Simulation summary

rev-vdW-DF2//r²SCAN+rVV10 predicts that the reaction HfCp(NMe2)3 → Hf(C5H5)(NMe2)2* + NMe2* (HfCp(NMe2)3 = (cyclopentadienyl)tris(dimethylamido)hafnium) at a full inhibitor layer of butanoic acid (bound by nPrCOOH → C4H7O2* + ½ H2; 6.1 per nm²), less one molecule per cell, on bare Cu(111) (1.48 nm² cell) (remark: not checked against measurements; a surface atom is drawn up, over an unknown barrier) has an energy change of reaction from isolated reactants to adsorbed products of 2.56 eV.

RPBE//r²SCAN+rVV10 predicts that the reaction HfCp(NMe2)3 → Hf(C5H5)(NMe2)2* + NMe2* (HfCp(NMe2)3 = (cyclopentadienyl)tris(dimethylamido)hafnium) on Ru(0001) with a (2×2) overlayer of 0.25 ML O in hcp hollow sites (1.01 nm² cell) (remark: r2SCAN+rVV10 missed its lab check on barriers; crowded by its periodic images; the adsorbed molecule has a nearly broken bond) has a transition-state energy relative to the adsorbed state of 0.46 eV.

transition-state theory on HSE06-D3(BJ)//r²SCAN+rVV10 predicts that the reaction [C2H3O2]* + HfCpCl3 → Cl* + [C2H3O2]Hf(C5H5)Cl2* (HfCpCl3 = trichloro(cyclopentadienyl)hafnium) at a full inhibitor layer of acetic acid (bound by AcOH + OH* → C2H3O2* + H2O; 6.7 per nm²), less one molecule per cell, on amorphous HfO2 surface with an OH density of 6.7 nm⁻² (1.19 nm² cell, gas at 10 Pa) (remark: not checked against measurements; an unconfirmed saddle; one patch of a glass that a learned potential made; other bonds change too; with estimated vibrations) has a log10 of the forward rate constant from the adsorbed state (s⁻¹) at 250 °C of -0.1.

optB88-vdW//r²SCAN+rVV10 gives the reaction [C2H3O2]* + WF6 → F* + [C2H3O2]WF5* at a full inhibitor layer of acetic acid (bound by AcOH → C2H3O2* + ½ H2; 7.4 per nm²), less one molecule per cell, on clean tungsten (110) surface (1.48 nm² cell) (remark: not checked against measurements) an energy change of reaction from isolated reactants to adsorbed products of 0.02 eV.

transition-state theory on optB88-vdW//r²SCAN+rVV10 gives the reaction O-H* + NiCp2 → O-Ni(C5H5)* + CpH (NiCp2 = bis(cyclopentadienyl)nickel) at a full inhibitor layer of (dimethylamino)trimethylsilane (bound by SiMe3(NMe2) + H* → SiC3H9* + C2H7N; 2.8 per nm²) on amorphous SiO2 surface with an OH density of 4.1 nm⁻² (1.45 nm² cell, gas at 10 Pa) (remark: not checked against measurements; one patch of a glass that a learned potential made; the slab has a lower form; with estimated vibrations) a log10 of the site-normalised net rate (s⁻¹) at 150 °C, parallel reactions not considered of -23.5, a log10 of the site-normalised net rate (s⁻¹) at 250 °C, parallel reactions not considered of -19.0 and a log10 of the site-normalised net rate (s⁻¹) at 350 °C, parallel reactions not considered of -15.9.

transition-state theory on r²SCAN+rVV10 predicts that the reaction Ge-H* + Ru(EtCp)2 → Ge-Ru(EtCp)* + EtCpH (Ru(EtCp)2 = bis(ethylcyclopentadienyl)ruthenium) on Ge(100)-2×1:H, with a single H on every dimer atom (1.28 nm² cell, gas at 10 Pa) (remark: this method missed its lab check on sticking probabilities; a lower path may exist; with estimated vibrations) has a log10 of the prefactor of the reaction from the adsorbed state in s⁻¹ at 250 °C of 12.6 and a log10 of the forward rate constant from the adsorbed state (s⁻¹) at 250 °C of -1.8.

transition-state theory on r²SCAN+rVV10 gives H2O adsorbed on a full inhibitor layer of butylphosphonic acid (bound by BuPO3H2 → PC4H10O3* + ½ H2; 4.8 per nm²) on clean platinum (111) surface (1.67 nm² cell) (remark: this method missed its lab check on layers' densities and losses) an Arrhenius Ea for molecular desorption at 250 °C of 0.30 eV, a log10 of the pre-exponential factor for molecular desorption in s⁻¹ at 250 °C of 15.8, a log10(k_des/s⁻¹) for molecular desorption at 150 °C of 12.2 and a log10(k_des/s⁻¹) for molecular desorption at 250 °C of 12.9.

r²SCAN+rVV10 predicts that the reaction [C6H6N]* + Si2Cl6 → Cl* + [C6H6N]Si(SiCl3)Cl2 at a full inhibitor layer of aniline (bound by aniline → C6H6N* + ½ H2; 4.5 per nm²) on bare TiN(100) slab (1.78 nm² cell) (remark: not checked against measurements; other bonds change too) has an overall reaction energy, separated reactants to separated products of 0.18 eV.

transition-state theory on optB88-vdW//r²SCAN+rVV10 predicts that the reaction C6H11* + H2 → C6H12 + H* at a full inhibitor layer of 3-hexyne (bound by hexyne + H* → C6H11*; 2.7 per nm²) on OH-terminated a-MoO3 (4.1 OH/nm²) as a model for molybdenum native oxide (1.46 nm² cell, gas at 10 Pa) (remark: r2SCAN+rVV10 missed its lab check on layers' densities and losses; one patch of a glass that a learned potential made) has an Arrhenius activation energy of the reaction from the adsorbed state at 250 °C of 1.70 eV, a log10 of the forward rate constant from the adsorbed state (s⁻¹) at 250 °C of -4.1 and a log10 of the reaction probability per impingement at T = 250 °C of -17.4.

transition-state theory on optB88-vdW//r²SCAN+rVV10 predicts that tricarbonyl(trimethylenemethane)ruthenium adsorbed on a full inhibitor layer of pinacolborane (bound by HBpin + H* → BC6H12O2* + H2; 1.7 per nm²) on a-Si3N4 with 4.3 NH2/nm² and 4.3 NH/nm² (1.16 nm² cell) (remark: not checked against measurements; one patch of a glass that a learned potential made; the slab has a lower form; with estimated vibrations) has a log10(k_des/s⁻¹) for molecular desorption at 150 °C of 9.8, a log10(k_des/s⁻¹) for molecular desorption at 250 °C of 11.3 and a log10(k_des/s⁻¹) for molecular desorption at 350 °C of 12.3.

transition-state theory on r²SCAN+rVV10 predicts that the reaction MoO2Cl2 → MoO2Cl* + Cl* on hydroxyl-covered hexagonal La2O3(0001) (OH coverage 10.0 nm⁻²) (1.20 nm² cell, gas at 10 Pa) (remark: this method missed its lab check on sticking probabilities; a higher saddle may lie on the way; an unconfirmed saddle; includes a surface proton's move; other bonds change too; the slab has a lower form; the surface has many forms, and lower ones may exist; with estimated vibrations) has an Arrhenius activation energy of the reaction from the adsorbed state at 250 °C of 0.17 eV, a log10 of the prefactor of the reaction from the adsorbed state in s⁻¹ at 250 °C of 13.5, a log10 of the forward rate constant from the adsorbed state (s⁻¹) at 250 °C of 11.8 and a log10 of the site-normalised forward rate (s⁻¹) at 250 °C, reverse step neglected of 4.2.

transition-state theory on r²SCAN+rVV10 predicts that the reaction [C6H5N]H* + Ru(EtCp)2 → [C6H5N]Ru(EtCp)* + EtCpH (Ru(EtCp)2 = bis(ethylcyclopentadienyl)ruthenium) at a full inhibitor layer of aniline (bound by aniline → C6H6N* + H*; 2.7 per nm²), less one molecule per cell, on bare amorphous Al2O3 (1.11 nm² cell, gas at 10 Pa) (remark: not checked against measurements; crowded by its periodic images; one patch of a glass that a learned potential made; with estimated vibrations) has a log10 of the site-normalised net rate (s⁻¹) at 150 °C, parallel reactions not considered of -30.2, a log10 of the site-normalised net rate (s⁻¹) at 250 °C, parallel reactions not considered of -24.3 and a log10 of the site-normalised net rate (s⁻¹) at 350 °C, parallel reactions not considered of -20.5.

transition-state theory on r²SCAN+rVV10 predicts that the reaction Ru(Et-chd)* + H2 → Ru(H2)* + Et-chd (with the co-reactant's H-H bond parted) on amorphous Ta2O5 with 4.7 OH per nm², carrying the product of Ru(PhEt)(Et-chd) → RuC8H12* + C8H10* (and then C8H10 leaves to the gas) (1.27 nm² cell, gas at 10 Pa) (remark: not checked against measurements; a barrierless path may exist; a higher saddle may lie on the way; a lower path may exist; includes a rearrangement of the surface; one patch of a glass that a learned potential made; the precursor's own reaction is doubtful; the slab has a lower form) has a log10 of the site-normalised net rate (s⁻¹) at 150 °C, parallel reactions not considered of -11.5, a log10 of the site-normalised net rate (s⁻¹) at 250 °C, parallel reactions not considered of -8.7, a log10 of the site-normalised net rate (s⁻¹) at 350 °C, parallel reactions not considered of -6.9 and a log10 of the site-normalised net rate (s⁻¹) at 450 °C, parallel reactions not considered of -5.6.

transition-state theory on r²SCAN+rVV10 predicts that the reaction Ru(EtCp)(dmpd) → Ru(dmpd)* + EtCp* (Ru(EtCp)(dmpd) = (2,4-dimethylpentadienyl)(ethylcyclopentadienyl)ruthenium) on clean molybdenum (110) surface (1.12 nm² cell, gas at 10 Pa) (remark: this method missed its lab check on sticking probabilities; a higher saddle may lie on the way; crowded by its periodic images; the adsorbed molecule has a nearly broken bond; with estimated vibrations) has a log10 of the prefactor of the reaction from the adsorbed state in s⁻¹ at 250 °C of 12.8 and a log10 of the forward rate constant from the adsorbed state (s⁻¹) at 250 °C of -6.1.

transition-state theory on rev-vdW-DF2//r²SCAN+rVV10 predicts that the reaction Mo(CO)6 → MoC6O6(NH2)* (in which the surface's Si-N bond parts, with what it took from the surface in brackets) on NH2/H-terminated Si(100)-(2×1) (one of each per dimer, all NH2 on the same side of the dimer row) (1.18 nm² cell, gas at 10 Pa) (remark: this method missed its lab check on sticking probabilities; with estimated vibrations) has a log10 of the forward rate constant from the adsorbed state (s⁻¹) at 250 °C of 0.6.

optB88-vdW//r²SCAN+rVV10 predicts that the reaction [C4H9O3P]H* + MoCl5 → [C4H9O3P]MoCl4* + HCl at a full inhibitor layer of butylphosphonic acid (bound by BuPO3H2 → PC4H10O3* + ½ H2; 5.4 per nm²) on clean cobalt (0001) surface (1.47 nm² cell) (remark: not checked against measurements; from a constrained structure, not a true saddle) has an apparent activation energy relative to the separated reactants of 4.27 eV.

HSE06-D3(BJ)//r²SCAN+rVV10 gives the reaction HfCl4 → HfCl4* (between the inhibitors) at a full inhibitor layer of butylphosphonic acid (bound by BuPO3H2 → PC4H10O3* + H*; 2.8 per nm²) on native cobalt oxide, modelled as wurtzite CoO(0001) with 5.7 bridging OH/nm² (1.40 nm² cell) (remark: not checked against measurements) an energy change of reaction from isolated reactants to adsorbed products of -2.26 eV.